Calculated properties

formula, case, theory, length of the new Ga-Ge bond in the product [Å]
Si(001)-(2×1):H, "reaction Ga(CH3)3(g) + H* → Ga(CH3)2* + CH4(g) (exchange with a surface group; the two bonds swap partners) at a surface Ge atom next to Ge, in-plane supercell area of 2.36 nm²", r2SCAN+rVV10, 2.44